Simulation summary

scandium sodium vanadium oxide (ScNaV2O7) in C2 / DFT (PBEsol) / computed band gap 3.1 eV
Ti3W5 in C2/m, neutral W vacancy (next to 2 Ti and 12 W), 24-atom cell / r2SCAN+SOC / density of states within about 0.4 eV of the Fermi level 1.054 states/eV per atom
CaNiGa4 intermetallic in Pmma, neutral Ga-site vacancy (V_{Ga}) (next to 2 Ca, 8 Ga and 2 Ni), 24-atom supercell, referenced to the pure elements / DFT (PBEsol) / defect formation energy 0.3 eV
zinc lead titanium nitride (ZnPbTi4N2) in P-6m2, O substituting for N (O_{N}), 25% O substitution / vdW-DF3-opt2 / density of states within about 0.4 eV of the Fermi level 0.625 states/eV per atom
potassium gold bromide (KAuBr6) in P-1, neutral K-site vacancy (V_{K}), 32-site supercell / hybrid DFT (HSE06) (remark: doubtful) / net spin moment of the cell 1 μB
Na2PtO3 in C2/m / hybrid DFT (HSE06) / density 7.131 g/cm³ / mean distance to the nearest neighbour 2.124 Å / lattice constant a 5.419 Å / lattice constant b 9.384 Å / lattice constant c 5.603 Å / β of the conventional cell 109.1 °
Ga5Al2As3Sb4 in Imm2, neutral As-on-Sb antisite (As_{Sb}) (next to 1 Al and 3 Ga), 28-atom supercell, referenced to the pure elements / r2SCAN+D4+SOC (remark: doubtful: it includes the strain energy of another functional's geometry) / defect formation energy -0.4 eV
zirconium iridium boride (Zr2Ir6B) in Fm-3m / DFT (r2SCAN) / density of states within about 0.4 eV of the Fermi level 0.368 states/eV per atom
corundum-type Ti2O3 in R-3c, Hf substituting for Ti, 1 in 16 / PET-OMAD-S (machine-learned potential) / substitution energy -0.1 eV
SrCa2Cu9 intermetallic in C2/m, (100) facet, 4.2 Å thin film / hybrid DFT (HSE06) (remark: doubtful: it includes the strain energy of another functional's geometry) / surface energy 0.8 J/m²
Mn2FePdNi2 intermetallic in P4mm, (110) facet, 3.9 Å thin film / DFT (r2SCAN) / net moment 2.2 μB per atom
CuNi2Ag3Al2 intermetallic in Pmm2 / MACE-MPA-0 (machine-learned potential) / volume 14 Å³ per atom
rock-salt NpAs, (001) facet, 5.7 Å thin film / DFT (PBEsol) / work function 4.2 eV
Ti4ZnGeC2 in P-6m2, B substituting for C (B_{C}), substitution level 1/8 / DFT (r2SCAN) / lattice constant a 3.077 Å / lattice constant c 13.29 Å / mean distance from the doped site to its 6 nearest neighbours 2.156 Å / change in volume per atom 0.909 %
scandium indium sulfide (ScInS3) in Cmc21, two-dimensional crystal, 1L nanosheet / HISS / mean electron mass 0.64 electron masses
CrIr5 intermetallic in P4/mmm, (110) facet, 3.8 Å thin film / hybrid DFT (HSE06) / work function 5.6 eV
ScFeSi in I4/mmm, (100) surface, 3.8 Å film / HISS / net moment 0.6 μB per atom
CuTeSe in P213 / PBEsol+SOC / density of states within about 0.4 eV of the Fermi level 0.607 states/eV per atom
RbCo2Se2 in I4/mmm, (101) surface, 3.7 Å film / HISS / computed band gap 0.0 eV
LT-TiPtGe, Ir substituting for Ge (Ir_{Ge}), substitution level 1/8 / DFT-LDA (remark: doubtful) / net spin moment of the cell 0.496 μB / largest spin moment on one atom 0.165 μB
Ta4InC3 in P63/mmc / AM05 / density of states within about 0.4 eV of the Fermi level 0.274 states/eV per atom
potassium iridium oxide (K3Ir2O6) in R-3 / DFT (r2SCAN) / computed widest gap near the Fermi level 0.254 eV / computed gap between filled and empty levels 0.061 eV
MgY2Sc intermetallic in P4mm, (110) facet, 12.4 Å thin film / SCAN+rVV10 / computed band gap 0.0 eV
Ti2CoGa3 intermetallic in P63/mmc / DFT (PBEsol) / volume 14 Å³ per atom
Ir2CuZn5 in I4/mmm, Rh substituting for Ir, 1 in 8 / vdW-DF-C09 / density of states within about 0.4 eV of the Fermi level 0.339 states/eV per atom
AlAsO4 in Cmmm, (100) facet, 6.0 Å thin film / DFT (PBEsol) / ionization potential 8.0 eV
SbSe2 in R-3m / DFT-LDA (remark: doubtful: it relaxed to a cell whose proportions differ from the given one's by over 8%) / energy of formation -0.1 eV per atom
LaIr4Ge6, (001) film, about 9 Å thick (on the ordered crystal's own axes) / DFT (PBEsol) / density of states within about 0.2 eV of the Fermi level 0.423 states/eV per atom
Rb2CdFCl3 in Immm, (100) facet, 11.1 Å thin film / DFT-LDA / electron affinity 3.2 eV
manganese silicide (MnSi2) in I4/mmm / OFR2 (remark: doubtful: it includes the strain energy of another functional's geometry) / energy of formation -0.3 eV per atom
Y2Ir3Ga in P63/mmc, Zn substituting for Ga, 1 in 6 / DFT (r2SCAN) / density of states within about 0.4 eV of the Fermi level 0.622 states/eV per atom
CoAg2Cu2 intermetallic in Fmmm / DFT (PBEsol) / net moment 0.3 μB per atom